DFT results

single W atom on freestanding pristine monolayer 1T-HfS2, transition state for permeation through the layer by r2SCAN+rVV10 -> deformation energy of the sheet 4.80 eV
Ga2Cl6 adsorbed on α-cristobalite SiO2(101) with 4.9 single silanols per nm², coverage 0.61 per nm², intact by HSE06-D3//r2SCAN+rVV10 (remark: the same calculation in r2SCAN+rVV10 missed its lab check; partly dissociated, with a bond stretched by over 18%) -> adsorption energy (negative if bound) -1.27 eV